crystal; symmetry; functional; volume per atom [Å^3/atom]
HgCdMg2S2Se2; Pmm2; HSE06 hybrid DFT; 25.9